First-principles data

Calculations on C6H10Cl4N4Pt (space group #2) with rVV10 (remark: doubtful) yield a m_h* (harmonic average over directions) of 4.788 m_0. With r²SCAN, we obtain for Hf2ZrTiO8 (space group #111) ((001)-plane biaxial strain: +0.5%) (remark: doubtful) a m_h* (harmonic average over directions) of 2.672 m_0. Calculations on B7N2P2As3 (space group #8) with r²SCAN yield a m_h* (harmonic average over directions) of 0.285 m_0. With optB88-vdW, we obtain for α-PbO2-type SnO2 (space group #60) ((100)-plane biaxial strain: -3%) a m_h* (harmonic average over directions) of 1.249 m_0. Calculations on Ba2SrTi3O9 (space group #8) (strained +4.5% in shear between [001] and [100]) with TPSS (remark: doubtful) yield a m_h* (harmonic average over directions) of 1.333 m_0. Calculations on C10H6Cl2N2S2 (space group P-1) (at 1 GPa) with rVV10 (remark: doubtful) yield a m_h* (harmonic average over directions) of 5.008 m_0. With r2SCAN+D3(BJ), we obtain for Ga4TeS3 (space group #6) (strained +2.25% in shear between [100] and [010]) a m_h* (harmonic average over directions) of 0.434 m_0, a strain energy E_s of 1.436 meV/atom and a shearing stress of 0.855 GPa. Calculations on BeHg3S4 (space group #215) ((001) biaxial strain, ε_∥ = +2.4%, ε_⊥ = 0) with HSE06 (remark: doubtful) yield a m_h* (harmonic average over directions) of 0.901 m_0. Calculations on Cs3AuGe4 (space group Pmmn) with r²SCAN (remark: doubtful) yield a m_h* (harmonic average over directions) of 0.470 m_0. Calculations on ZnSnS3 (space group R-3) with rev-vdW-DF2 yield a m_h* (harmonic average over directions) of 0.523 m_0. Calculations on Cs4Rb4ZnHgBi4 (space group #12) (at a pressure of 1 GPa) with HSE06 (remark: doubtful) yield a m_h* (harmonic average over directions) of 1.065 m_0. With r²SCAN, we obtain for CsSrCO3F (space group P-6m2) (-2% biaxial strain in the (11-20) plane) (remark: doubtful) a m_h* (harmonic average over directions) of 2.106 m_0. Calculations on CAl4Cl6O (space group #160) with r²SCAN (remark: doubtful) yield a m_h* (harmonic average over directions) of 1.379 m_0. Calculations on C2H6Br5SeTa (space group #36) with LDA yield a m_h* (harmonic average over directions) of 2.516 m_0. With SCAN+rVV10, we obtain for Sr4PBiO (space group #107) (remark: doubtful) a m_h* (harmonic average over directions) of 0.338 m_0. Calculations on Cd2HgZnS4 (space group #8) with GGA-PBEsol yield a m_h* (harmonic average over directions) of 0.271 m_0 and an energy per atom referenced to the Pm-ordered phase with 62% unlike pairs of -5.100 meV/atom. With rev-vdW-DF2, we obtain for Bi6Se4S2Te3 (space group #2) a m_h* (harmonic average over directions) of 0.262 m_0 and a total-energy difference E − E(ordered Cm) of 0.324 meV/atom. Calculations on GaN (space group #160) (at the lattice parameters of AlN) with r²SCAN yield a m_h* (harmonic average over directions) of 0.478 m_0. Experiment gives unstrained GaN (wurtzite, P63mc) a hole mass of 0.8 m_e. With r²SCAN, we obtain for Cd5ZnS2Te4 (space group #8) ((001) biaxial strain, ε_∥ = +3%, ε_⊥ = 0) a m_h* (harmonic average over directions) of 0.250 m_0 and an avg. in-plane stress (+ = tension) of 2.861 GPa. Calculations on Ba3P2O2Se6 (space group #164) (at the lattice parameters of Ba3P2O2S6) with GGA-PBEsol (remark: doubtful) yield a m_h* (harmonic average over directions) of 0.443 m_0. Calculations on Na2MgSnSSe3 (space group #8) with LDA (remark: doubtful) yield a m_h* (harmonic average over directions) of 1.046 m_0. Calculations on CuAgGa2S3Te (space group Cm) with MS2 (remark: doubtful) yield a m_h* (harmonic average over directions) of 0.296 m_0. With BEEF-vdW, we obtain for NaHSe (space group #129) (remark: doubtful: it relaxed to a cell whose proportions differ from the given one's by over 8%) a m_h* (harmonic average over directions) of 1.452 m_0, a Hill shear modulus of 4.92 GPa, a Hill-averaged Young's modulus of 12.30 GPa, an elastic constant C11 of 31.23 GPa and an elastic constant C12 of 2.10 GPa. Calculations on RbCuF6 (space group #166) with MGGAC yield a m_h* (harmonic average over directions) of 5.046 m_0.